Computed values

Formula  Symmetry  Case  Theory  Remark  Result
AgAlF6  R-3  -  RPA@r2SCAN  doubtful: a missing or small moment may come from starting with too little spin, or none  formation energy per atom -2.2 eV per atom
CdHgS4Zn2  I-42m  +1% axial strain in the [001] direction  HSE06 hybrid DFT  -  cell length a 5.609 Å; unit-cell edge length c 11.57 Å; mass per unit volume 5.219 g/cm3; mean distance to the closest neighbouring atom 2.414 Å; shortest S nearest-neighbour distance 2.370 Å; longest S bond length in the first coordination shell 2.552 Å
LuFeNO  P4/mmm  spins 90° spiral  rev-vdW-DF2  -  D(E) averaged from about 0.4 eV below to about 0.4 eV above EF 0.639 states/eV per atom; maximum local spin moment 3.327 Bohr magnetons; ΔE vs. the FM-start solution -13.42 meV per Fe atom
Hf3TiSe5Te3  P3m1  +0.8% uniaxial strain along [1-100]  TASK  doubtful  D(E) averaged from about 0.4 eV below to about 0.4 eV above EF 0.225 states/eV per atom
HgIn4Pd  P4/mmm  -  r2SCAN meta-GGA  -  calculated bandgap energy 0.0 eV
CCl3F  Pnma  -  r2SCAN+D3(BJ)  doubtful  me* 3.90 m₀
LiNNiO4  Pnma  -  PBE+U  -  volume per atom 12 A^3/atom
NbSSe7W3  Cm  -  r2SCAN+D3(BJ)  -  formation energy per atom -0.7 eV per atom
Rh3Te4  C2/m  on the lattice of Ti3Te4  r2SCAN meta-GGA  -  D(E) averaged from about 0.2 eV below to about 0.2 eV above EF 0.361 states/eV per atom
GeLu2Te  I-42d  -  PET-OMat-S (machine-learned potential)  -  VRH shear modulus G 3.40 GPa; polycrystalline Young's modulus (Hill) 9.91 GPa; second-order elastic constant C11 39.16 GPa; second-order elastic constant C12 37.45 GPa; second-order elastic constant C13 35.64 GPa; second-order elastic constant C33 47.89 GPa
BC3Hf4  Pm-3m  +2.4% axial strain in the [111] direction  r2SCAN meta-GGA  -  cell length a 4.698 Å; mass per unit volume 12.19 g/cm3; mean distance to the closest neighbouring atom 2.349 Å; shortest Hf nearest-neighbour distance 2.349 Å; longest Hf bond length in the first coordination shell 2.349 Å; mean transverse normal strain -0.510 %
CaF12Ni4Sr  C2/m  -  HSE06 hybrid DFT  -  calculated bandgap energy 6.3 eV
Rb2TiWN4  I-4  -1% biaxial strain in the (001) plane  HSE06 hybrid DFT  -  out-of-plane strain normal to (001) 0.987 %
Co2In2Pd3  C2/m  ε_biax = +1.5% in the (100) plane  DFT (PBEsol)  -  volume per atom 15 A^3/atom
CoNi8  I4/mmm  -  SevenNet-0 (machine-learned potential)  -  bulk elastic modulus 223 GPa
CCo3CuLa  P6/mmm  -  r2SCAN meta-GGA  -  formation energy per atom -0.1 eV per atom